Calculated properties

Crystal	System	Functional	Remark	Result
film of ZnSe(100) (F4̄3m) on HfSe₃(001) (P2₁/m)	-	r2SCAN+rVV10 with HSE06 band edges	-	hole barrier from ZnSe into HfSe₃ 0.48 eV; electron barrier from HfSe₃ into ZnSe 2.00 eV
BeTe(100) (F4̄3m)/ZnGeAs₂(100) (I4̄2d) junction, lattice match 2	-	r2SCAN+rVV10	-	minimum film–substrate interatomic distance 2.23 angstrom
interface of KNbO₃ with K₀.₅Ag₀.₅TaO₃, pseudomorphic on KNbO₃(001)	-	a dielectric-dependent hybrid + spin-orbit coupling	-	hole barrier from KNbO₃ into K₀.₅Ag₀.₅TaO₃ -0.063 eV; calculated E_g(KNbO₃) 2.889 eV; calculated E_g(K₀.₅Ag₀.₅TaO₃) 3.576 eV
F-43m ZnSe(110) on P-4m2 AlInAs2(100) [zincblende (110)]	-	r2SCAN+rVV10	not checked against measurements	hole barrier from ZnSe into AlInAs₂ -0.78 eV; electron barrier from AlInAs₂ into ZnSe -0.14 eV
HfO₁.₂₂N₀.₅₂ on a 1L WS₂ substrate	-	r2SCAN	a learned potential made the glass; this method failed its lab check	insulator density 9.632 g/cc; gate dielectric optical permittivity ε_opt 5.165
Fm-3m Rb2Te(111) on Fd-3m MgRh2O4(111)	-	r2SCAN+rVV10	-	work of interfacial separation 1.25 J/m2; shortest distance across the interface 2.65 angstrom; interface dipole potential -1.55 eV
interface of BaZr₀.₅Ti₀.₅O₃ with LaSc₀.₇₅Lu₀.₂₅O₃, pseudomorphic on BaSnO₃(001)	-	a dielectric-dependent hybrid + spin-orbit coupling	this method failed a lab check: barrier for electrons	electron barrier from BaZr₀.₅Ti₀.₅O₃ into LaSc₀.₇₅Lu₀.₂₅O₃ 2.129 eV
ThGe(100) (Fm3̄m)/PbTiO₃(210) (P4mm) junction	-	r2SCAN+rVV10	-	shortest distance across the interface 2.38 angstrom; interface dipole potential 0.38 eV
PtBi2 on Si(110)	-	r2SCAN with HSE06 band edges	this method failed its lab check	E_c − E_F at the interface 0.74 eV; E_F − E_v at the interface 0.38 eV
Ho₀.₉Ca₀.₁O₁.₄₅ on a GaN substrate	-	r2SCAN with hybrid band edges	a learned potential made the glass; 4f levels left out	hole barrier height 0.911 eV
Os(0001) on Ta2Si(112) (CuAl2 structure)	-	r2SCAN+rVV10	-	work of separation (WoS) 5.22 J/m2; work of adhesion (limited to the metal's work of cohesion) 5.22 J/m2; contact angle θ 64 °; interface distance d_int 1.97 angstrom
β-Al1.5In0.5O3/β-Al0.5Ga1.5O3 on β-Ga2O3(001)	-	a dielectric-dependent hybrid + spin-orbit coupling	-	electron barrier from β-Al₁.₅In₀.₅O₃ into β-Al₀.₅Ga₁.₅O₃ -0.394 eV; calculated E_g(β-Al₁.₅In₀.₅O₃) 6.107 eV; calculated E_g(β-Al₀.₅Ga₁.₅O₃) 5.391 eV
interface of Hg₀.₅Cd₀.₅Te with CdSe₀.₁₂₅Te₀.₈₇₅, pseudomorphic on Hg₀.₅Cd₀.₅Te(001)	-	HSE06 + spin-orbit coupling	-	electron barrier from Hg₀.₅Cd₀.₅Te into CdSe₀.₁₂₅Te₀.₈₇₅ 0.443 eV; hole barrier from Hg₀.₅Cd₀.₅Te into CdSe₀.₁₂₅Te₀.₈₇₅ 0.269 eV; calculated E_g(Hg₀.₅Cd₀.₅Te) 0.426 eV; calculated E_g(CdSe₀.₁₂₅Te₀.₈₇₅) 1.138 eV
P63/mmc Hf(10-11) on P21/c Ca3WO6(10-1)	-	r2SCAN+rVV10	-	shortest distance across the interface 2.06 angstrom; interface dipole potential 1.22 eV
interface of LaScO₃ with K₀.₅Na₀.₅SbO₃, pseudomorphic on KTa₀.₅Nb₀.₅O₃(001)	-	a dielectric-dependent hybrid + spin-orbit coupling	-	hole barrier from LaScO₃ into K₀.₅Na₀.₅SbO₃ 0.463 eV; calculated E_g(LaScO₃) 6.199 eV; calculated E_g(K₀.₅Na₀.₅SbO₃) 1.927 eV
In(101) (I4/mmm)/BaZnO₂(101̄0) (P3₁21)	-	r2SCAN+rVV10 with HSE06 band edges	this method failed a lab check: a barrier's change between two metals on one substrate	E_c − E_F at the interface 1.21 eV; E_F − E_v at the interface 2.77 eV
PdSn₃ on an InGaAs₂(001) substrate	-	r2SCAN	-	interfacial energy 0.60 J/m2
Be substituting for Al, Ga or In at the In₀.₅Al₀.₅P/In₀.₅Ga₀.₅P(001) interface	2D concentration of 1.55×10¹⁴ atoms per cm²	HSE06	-	ΔE_seg (In₀.₅Ga₀.₅P bulk → interface) 0.03 eV; ΔE_seg (In₀.₅Al₀.₅P bulk → interface) -0.18 eV; dopant energy in bulk In₀.₅Al₀.₅P relative to bulk In₀.₅Ga₀.₅P 0.21 eV
TaSi₂(0001) (P6₄22)/Cu₂ZnGeSe₄(001) (I4̄2m) junction	-	r2SCAN+rVV10	this method failed a lab check: work of separation	work of interfacial separation 1.48 J/m2
LaRh₂(100) (Fd3̄m)/PtSi(011) (Pnma) junction	-	r2SCAN+rVV10	-	work of interfacial separation 3.41 J/m2; shortest distance across the interface 2.28 angstrom; V_CPD -1.76 eV
film of CdSnP₂(110) (I4̄2d) on MgGeAs₂(110) (I4̄2d)	-	r2SCAN+rVV10 with HSE06 band edges	not checked against measurements	hole barrier from CdSnP₂ into MgGeAs₂ -0.02 eV; electron barrier from MgGeAs₂ into CdSnP₂ -0.34 eV
interface of β-Al₀.₂₅In₀.₂₅Ga₁.₅O₃ with β-Al₀.₅In₀.₅GaO₃, pseudomorphic on β-Ga₂O₃(010)	-	a dielectric-dependent hybrid + spin-orbit coupling	this method failed a lab check: barrier for holes	hole barrier from β-Al₀.₂₅In₀.₂₅Ga₁.₅O₃ into β-Al₀.₅In₀.₅GaO₃ -0.205 eV
CuAl₂(110) (I4/mcm)/Nb₂O₅(100) (C2/c) junction	-	r2SCAN+rVV10	this method failed a lab check: work of separation	work of interfacial separation 2.06 J/m2
TiN(001) on Si-ended La2SiO5(010) (X1 oxyorthosilicate structure)	-	r2SCAN+rVV10	this method failed a lab check: a work of adhesion's change between two substrates	work of separation (WoS) 1.09 J/m2; work of adhesion (limited to the metal's work of cohesion) 1.09 J/m2; contact angle θ 113 °